Computed values

HSE06+D3(BJ) gives a neutral Te-on-Se antisite (site 3 of 8) in Hf4ZrSe8Te2 (P3m1) (45-atom cell) a density of states within about 0.4 eV of the Fermi level of 0.116 states/eV per atom.
r2SCAN meta-GGA gives In substituting for Sn in SnWO5 (C2) (1 in 4) a lattice constant a of 12.84 Å, a lattice constant b of 4.858 Å, a lattice constant c of 5.565 Å, a mean distance from the doped site to its 6 nearest neighbours of 2.147 Å and a change in volume per atom of 1.349 %.
mBEEF gives a neutral Pd vacancy defect (6-fold site) in PdZrMg (P31m, trigonal) (27-site supercell) a density of states within about 0.4 eV of the Fermi level of 0.809 states/eV per atom.
DFT-LDA predicts that the (1 0 0) facet of SnBe2SiP4 (I-4, tetragonal) (t_film = 13.1 Å) (remark: doubtful: it includes the strain energy of another functional's geometry) has a surface energy of 1.28 J/m².
r2SCAN meta-GGA predicts that Ir substituting for Ni in BaNiO2 (Cmcm) (25% Ir) has a lattice constant a of 5.716 Å, a lattice constant b of 9.320 Å, a lattice constant c of 4.806 Å, a mean distance from the doped site to its 4 nearest neighbours of 2.048 Å and a change in volume per atom of 2.045 %.
PET-OMat-S (machine-learned potential) predicts that RhLaGe (C2/m, monoclinic) has a formation energy of -0.87 eV per atom.
r2SCAN meta-GGA predicts that GaHf2N (R3m, rhombohedral) has a density of states within about 0.4 eV of the Fermi level of 0.322 states/eV per atom.
DFT (PBEsol) gives the (1 1 0) facet of CuWTa2 (P4/mmm, tetragonal) (t_film = 6.9 Å) a calculated band gap of 0.00 eV.
TM predicts that a neutral Al antisite on the Ti site in Al2Co4NbTi (P-4m2, tetragonal) (32-site supercell) has a density of states within about 0.4 eV of the Fermi level of 0.769 states/eV per atom.
BLYP predicts that the (1 0 1) facet of W4Ti (I4/m, tetragonal) (t_film = 8.6 Å) (remark: doubtful: it includes the strain energy of another functional's geometry) has a surface energy of 2.57 J/m².
r2SCAN meta-GGA gives the (0 1 0) facet of Ag2H2F5 (Immm, orthorhombic) (t_film = 4.8 Å) a work function of 7.41 eV.
r2SCAN meta-GGA predicts that FrLiZnPo2 (I-4m2) has a hole mass (harmonic mean over directions) of 0.302 m_e.
r2SCAN meta-GGA predicts that a Cr-on-Si substitution in Si2CN4 (Pc, monoclinic) (1 out of 8) (remark: doubtful: two programs disagree under PBEsol) has a largest spin moment on one atom of 1.904 μB.
PET-MAD-S 1.6+D3(BJ) (machine-learned potential) predicts that W4MoS6Te4 (Cm) has a bulk modulus of 42 GPa.
r2SCAN meta-GGA gives the (10-10) facet of Ba2NF (R-3m, rhombohedral) (t_film = 3.4 Å) an ionization potential of 1.45 eV.
BEEF-vdW predicts that the (1 0 0) facet of SnNi6TeSe (I4mm, tetragonal) (t_film = 7.4 Å) has a work function of 4.72 eV.